DFT results

Crystal, Space group, Case, Theory, Result, experimental value
Ba2 Nb1 O6 Tl1, #225, -, DFT-r2SCAN, E_form -2.60 eV per atom, -
NaYAu2, Cmcm, -, DFT-PBE, density 9.11 g/cm³; cohesive energy E_c 3.44 eV per atom; DOS at the Fermi level 0.48 per eV per atom, -
Be4 Co2 Hf12 Sn1, #71, spin-unpolarized, DFT-r2SCAN, E_form -0.07 eV per atom, -
Na4LiF5, Immm, -, DFT-r2SCAN, high-frequency dielectric constant ε_∞ (r2SCAN) 1.84, -
F2 O1 Pb2, #137, -, DFT-r2SCAN, net magnetic moment μ 0.00 μ_B/atom, -
Al2 Fe2 Rh1, #139, -, DFT-r2SCAN, volume per atom 12.7 A^3/atom, -
As1 Ta1, #109, -, DFT-r2SCAN, incompressibility 188 GPa, -
K2 O6 S2, #186, -, DFT-PBE, net magnetic moment μ 0.00 μ_B/atom, -
K3CoO2(O2), Pmma, -, r²SCAN+U, density 2.57 g/cm³; energy relative to competing phases 206 meV/atom; DOS at the Fermi level 0.14 per eV per atom, -
NaBF4, C2221, -, DFT-PBE, density 1.40 g/cm³; energy relative to competing phases 27 meV/atom; cohesive energy E_c 4.92 eV per atom, NaBF4 (Cmcm): density 2.47 g/cm³ (293.15 K)
Ca1 Hg3 Na2 Tl3, #193, -, DFT-r2SCAN, volume per atom 26.4 A^3/atom, -
Mn1 P4 Ru1 W2, #7, -, DFT-r2SCAN, E_form -0.46 eV per atom, -
NbO2I, Pnma, -, r²SCAN+rVV10, calculated minimum direct band gap 1.30 eV, -
P1 Pt1 Sc1, #216, -, r²SCAN+rVV10, calculated band-gap energy 0.42 eV, -
Fe1 Ir3, #194, -, DFT-r2SCAN, density 19.09 g/cm³; energy relative to competing phases 40 meV/atom; cohesive energy E_c 6.58 eV per atom; DOS at the Fermi level 0.78 per eV per atom, "Fe1 Ir3 (chengdeite, Pm-3m): density 19.3 g/cm³ (X-ray density)"
Gd1 Na1 O4 Ti1, #129, -, DFT-PBE, largest atomic magnetic moment 6.77 Bohr magnetons; magnetic polarization J 0.00 T; min(E_non-FM) − E_FM -4 meV per magnetic atom, -
Li3TaS4, I-42m, -, G0W0@r²SCAN, calculated difference between the direct and fundamental G0W0 band gaps without excitonic effects 0.19 eV, -
Fe1 Hf2 Os1, #225, -, DFT-r2SCAN, E_form -0.46 eV per atom, -
Mg3 Mn1 Se4, #115, -, r²SCAN+rVV10, density 3.59 g/cm³; energy relative to competing phases 27 meV/atom; cohesive energy E_c 3.78 eV per atom, -
Ba2 Cl5 Cs1, #140, -, DFT-HSE06, calculated minimum direct band gap 6.38 eV, -
monoclinic Na3FeF6, -, -, DFT-r2SCAN, largest altermagnetic band splitting 0.02 eV; mean altermagnetic spin-splitting energy ⟨ΔE⟩ 0.006 eV; energy by which the lowest altermagnetic ordering is favored over its best non-AM competitor 0.0 meV per magnetic atom, -
Co2S2BrCl, Pmm2, -, r²SCAN+rVV10, vacuum level offset ΔE_vac between the two sides of an isolated layer 0.48 eV, -
Mn1 Ni2, #139, -, r²SCAN+rVV10, largest atomic magnetic moment 3.49 Bohr magnetons; magnetic polarization J 0.00 T; magnitude of the spin polarization at the Fermi level 0.0 %; min(E_non-FM) − E_FM -42.8 meV per magnetic atom, -
Ba1 O5 Pt1 Y2, #127, -, DFT-r2SCAN, E_form -2.96 eV per atom, -